{"compound": "Nb4N3", "space_group": "I4/mmm, No. 139", "system": "Cl at a vacancy trap on the N sublattice, most stable N vacancy site, Cl with 6 Nb and 8 N neighbors", "method": "RPBE on rescaled r2SCAN geometries", "remark": "not checked against measurements; includes the vacancy's move to another kind of site", "E_b of interstitial Cl to the vacancy (no ZPE, E_b > 0 for attraction) [eV]": 0.83, "E_b(Cl–vacancy) for interstitial Cl (positive = bound, incl. r²SCAN ZPE) [eV]": 0.82}
{"compound": "the gas-phase ligand exchange Cu(iPr-amd) + Al(N(CH3)2)3 → Cu(N(CH3)2) + Al(N(CH3)2)2(iPr-amd)", "system": "iPr-amd: N,N'-diisopropylacetamidinate", "method": "r2SCAN-D4//ωB97X-D3(BJ)", "remark": "not checked against measurements", "ΔH_r(T = 298 K) [kJ/mol]": -35.5}
{"compound": "TaN (tantalum mononitride)", "space_group": "P-6m2, No. 187", "system": "brittle cleavage along a (10-10) sheet of Si solutes occupying N lattice sites, WC-type structure, 2.95 Si per nm² or 1 per 4 primitive surface cells, neutral cell, cleaved between planes 1.70 Å apart, N-terminated on one side and Ta-terminated on the other", "method": "r²SCAN", "remark": "r2SCAN probably overstates the clean faces' magnetism; the guest affects this cut only indirectly", "unrelaxed separation energy at an opening displacement of 0.25 Å [J/m2]": 0.642, "unrelaxed separation energy at an opening displacement of 0.45 Å [J/m2]": 1.640, "unrelaxed separation energy at an opening displacement of 0.52 Å [J/m2]": 2.018, "unrelaxed separation energy at an opening displacement of 0.65 Å [J/m2]": 2.715, "unrelaxed separation energy at an opening displacement of 0.9 Å [J/m2]": 3.932, "unrelaxed separation energy at an opening displacement of 1.4 Å [J/m2]": 5.374}
{"compound": "reaction Zr(CH3)2Cp2* + H* → Zr(CH3)2(Cp)* + CpH* on Si-terminated ZrSi2(021) (axes c < a < b)", "method": "r2SCAN+rVV10//rev-vdW-DF2", "remark": "this method puts whole depositions too far uphill", "energy change of the surface reaction, each species adsorbed on its own [eV]": -0.30}
{"compound": "wurtzite aluminum nitride", "system": "Ir at the Al position, total magnetic moment 1 μB for q = +1 and 2 μB for q = 0", "method": "r²SCAN", "remark": "this method missed its lab check", "E(1+/0) - E_VBM [eV]": 1.84, "E_CBM - E(1+/0) [eV]": 3.06}
{"compound": "aqueous Si(SiH3)3–Cl + H3O⁺ acid hydrolysis reaction (Si–Cl cleavage, cluster model of Si following a halogen etch)", "system": "1 M etchant, 4 more waters treated explicitly, associative channel", "method": "LC-ωPBE-D3(BJ)/SMD//B3LYP-D4", "remark": "this method missed its lab check; probably too high, as the hydronium must stay beside the bond", "Gibbs energy change ΔG for forming the prereaction complex from the separated reactants at 25 °C [kJ/mol]": 29.9, "ΔG(separated reactants → intermediate adduct) at 25 °C [kJ/mol]": 46.0, "ΔG(TS2, Si–Cl cleavage + 2 H transfers) vs. separated reactants at 25 °C [kJ/mol]": 50.9, "free energy of the product complex with respect to the isolated reactants at 25 °C [kJ/mol]": 47.6}
{"compound": "BN (boron nitride)", "space_group": "P63/mmc, No. 194", "system": "layered hexagonal structure, (10-10)[-12-10] shear, other stresses relaxed", "method": "r2SCAN+rVV10", "remark": "past the first instability in r2SCAN+rVV10", "ε_⊥ (normal to the slip plane) at shear strain γ = 3.5% [%]": 0.1, "ε_⊥ (normal to the slip plane) at shear strain γ = 7% [%]": 0.3, "ε_⊥ (normal to the slip plane) at shear strain γ = 10.5% [%]": 0.6, "ε_⊥ (normal to the slip plane) at shear strain γ = 14% [%]": 1.1, "ε_⊥ (normal to the slip plane) at shear strain γ = 17.5% [%]": 1.6, "ε_⊥ (normal to the slip plane) at shear strain γ = 21% [%]": 2.3}
{"compound": "an N vacancy near the interface of SiO2 on Si3N4 (model 2)", "system": "4.9 Å into the amorphous Si3N4 from interface 2, at a site bonded to 3 Si", "method": "HSE06", "remark": "one site in one model", "total spin magnetisation in charge state -1 [μ_B]": 0.00, "minimum Si–Si distance across the vacancy (q = -1) [Å]": 2.28}